Calculated properties

Task: estimate the RPBE result for diffusion of the pair of substitutional S and a vacancy on Cu sites along the Σ5 (310)[001] symmetric tilt grain boundary in θ-CuAl2 (remark: not checked against measurements; the defect's lowest form includes an antisite, and might come apart).
Answer: ΔE_seg (reference: same defect in bulk CuAl2, negative = segregation favored) -0.79 eV